{"compound": "cubic C", "space_group": "Fd-3m, no. 227", "system": "Fe_{C}, in its lowest form at each charge", "method": "HSE06 hybrid DFT", "relaxation volume (charge 0) [Å³]": 7.7, "slope of the formation energy with tensile biaxial strain in the (001) plane (charge 0) [meV/%]": -401, "slope of the formation energy with tensile strain under uniaxial stress along [110] (charge 0) [meV/%]": -198}
{"compound": "reaction Ti(N(CH3)2)2Cl2* → Ti(CH3NCH2)(N(CH3)2)Cl2* + H* on Si-terminated C54-TiSi2(111) precovered with 8.8 Si per nm²", "system": "1.36 nm² cell", "method": "optB88-vdW//rev-vdW-DF2", "remark": "the same calculation in rev-vdW-DF2 missed its lab check on clean surfaces' barriers; it binds differently on the clean surface", "energy of the transition state less that on the clean surface, both relative to the gas [eV]": 0.43}